GaY₅N₆ (space group No. 10) / DFT-LDA / ΔEf: -1.8 eV atom⁻¹
AlTi₆SiC₄ (space group No. 187) / r2SCAN meta-GGA / ΔEf: -1.0 eV atom⁻¹
Cu₃YSb₂ (space group No. 164) / r2SCAN meta-GGA / ΔEf: -0.4 eV atom⁻¹
Al₄NP₂As (space group No. 8) / N12 / ΔEf: -0.5 eV atom⁻¹
Ti2CN4 (space group P-3m1) / BEEF-vdW / ΔEf: -0.8 eV atom⁻¹
InGa2B2P5 (space group R3m) / r2SCAN meta-GGA / ΔEf: -0.1 eV atom⁻¹
Cu2GaAlTe2Se2 (space group C2) / HSE06 hybrid DFT / ΔEf: -0.6 eV atom⁻¹
AgLaSrSSe₂ (space group No. 63) / r2SCAN meta-GGA / ΔEf: -1.8 eV atom⁻¹